DFT results

alpha-Al2O3 (R-3c), Pd on Al's site, charge +1, atom: Al with 6 O at 1.82 to 2.04 Å, 2.7 Å from the defect by HSE06 ΔSCF on r2SCAN geometries (remark: such values missed their lab check, which had only other elements) -> binding-energy shift of the Al 2p photoemission peak from its position in the defect-free material 0.72 eV